DFT results

At the r2SCAN level, B(Mg)–H(i) in rock-salt magnesium monoxide (charge +2, Cs symmetry, local vibrational mode: the highest of 7, mainly a stretch of O-H) shows a harmonic vibrational frequency of 3552 cm⁻¹, an ω_harm (defect H → D) of 2585 cm⁻¹ and a ¹⁸O-labelled mode wavenumber in the harmonic approximation (label replacing one ¹⁶O at 0.97 Å from the H of the defect) of 3540 cm⁻¹.
At the ωB97M-V//ωB97X-D3(BJ) level, O atom elimination from OsO2F2 upon gas-phase electron capture to leave the OsOF2⁻ anion (remark: not checked against measurements) shows a 0 K thermochemical limit for the reaction of 2.12 eV.
According to r2SCAN, grain-boundary Sn in bcc Mo, S3 (111)[1-10] symmetric tilt boundary (1 solute atom per 0.69 nm²) (remark: only its sign was checked against measurements) has an effect of solute on work of separation, per solute atom, Rice-Wang (positive = cohesion-enhancing, negative = embrittling), without solute rearrangement to other surface sites of -1.31 eV and a change in ideal work of separation per area, solute remaining where cleavage leaves it of -0.31 J/m^2.
According to ωB97M-V//ωB97X-D3(BJ), the gas-phase dissociative ionization e⁻ + SnCl3(StBu) → SnCl3⁺ + StBu + 2 e⁻ (remark: not checked against measurements) has a 0 K thermochemical limit for the reaction of 11.53 eV.
At the ωB97M-V//ωB97X-D3(BJ) level, the gas-phase dissociation Sr(allyl)⁺ → Sr⁺ + allyl (remark: not checked against measurements) shows a D(0 K) of 2.34 eV.
According to r2SCAN, a Zn atom (bonded to 4 O; 3.71 Å from the defect) at an O vacancy holding two H (charge +2; as one H on metal and a hydroxyl; the missing O was bonded to 3 In and 1 Ga; nearest metals Ga at 1.8 Å, In at 2.3 Å, In at 2.5 Å, In at 2.5 Å and Ga at 3.6 Å) in amorphous In-Ga-Zn oxide (In:Ga:Zn = 2:1:2) (remark: such values missed their lab check; a learned potential made the glass; the sign means little, as η is near 1) has a zinc-67 quadrupolar coupling C_Q of -24.2 MHz and a quadrupole asymmetry parameter η of 0.95.
According to scalar-relativistic ωB97M-V, the Pd–Sb pair (neutral atoms, isolated) (lowest state found, referenced to the free atoms) (remark: not checked against measurements) has an interaction energy at a separation of 0.35 Å of 8912.1 eV, an interaction energy at a separation of 0.4 Å of 6155.6 eV, an interaction energy at a separation of 0.45 Å of 4452.7 eV, an interaction energy at a separation of 0.5 Å of 3317.6 eV, an interaction energy at a separation of 0.6 Å of 1890.6 eV and an interaction energy at a separation of 0.7 Å of 1086.7 eV.
According to r2SCAN+rVV10, the reaction Si-H* + SiCl4 → Si-SiCl3* + HCl (ligand exchange on a hydrogen-ended surface) on Si(111), with one H on each top Si atom (1.15 nm² cell) (remark: not checked against measurements) has a transition-state energy above the adsorbed reactants of 2.69 eV, a transition-state energy relative to the separated reactants of 2.42 eV, a ΔE‡_rev (adsorbed products → TS) of 2.06 eV and an overall energy barrier including desorption (largest rise from any state to a subsequent one) of 2.69 eV.
At the rev-vdW-DF2 level, adsorbed AlI3 on Al-terminated Al3Ta(110) (remark: this method missed its lab check on binding energies) shows a ΔG of adsorption at 200 °C and a pressure of 10 Pa, harmonic adsorbate model of -1.32 eV, a ΔG of adsorption at 300 °C and a pressure of 10 Pa, harmonic adsorbate model of -1.05 eV and a ΔG of adsorption at 400 °C and a pressure of 10 Pa, harmonic adsorbate model of -0.79 eV.
According to r2SCAN, an O atom (neighbours Ga at 1.86 Å (which has 3 O), Zn at 1.88 Å (3 O), Zn at 2.01 Å (4 O), In at 2.60 Å (6 O); 2.75 Å from the defect) at an O vacancy (charge +1; the missing O was bonded to 1 In, 1 Ga and 1 Zn; nearest metals Zn at 1.7 Å, Ga at 1.9 Å, In at 2.7 Å, Zn at 3.3 Å and Zn at 3.3 Å) in amorphous In-Ga-Zn-O (In:Ga:Zn = 5:1:6) (remark: not checked against measurements; a learned potential made the glass; it may ionize in a larger cell; this form is never the stable one in HSE06) has a ¹⁷O Fermi contact term of -38.1 MHz, an oxygen-17 principal hyperfine parameter A of smallest magnitude of -28.4 MHz, an intermediate-magnitude principal component of the oxygen-17 hyperfine interaction of -28.7 MHz and a ¹⁷O hyperfine principal value (largest in magnitude) of -57.1 MHz.
At the rev-vdW-DF2 level, atomic N adsorbed on N/Ti-terminated TiN(100) shows an adsorbate net charge from Bader charge analysis of -0.76 e, a work function shift on adsorption at 1 adsorbate per 1.07 nm² of 0.33 eV and a highest harmonic vibrational frequency of the adsorbate of 685 cm⁻¹.
According to ωB97M-V//ωB97X-D3(BJ), the exchange reaction SiH2Cl2(g) + BH3(g) → SiH3Cl(g) + BH2Cl(g) (remark: not checked against measurements) has a ΔH‡(298 K) relative to separated reactants on the singlet surface of 41.7 kJ mol⁻¹.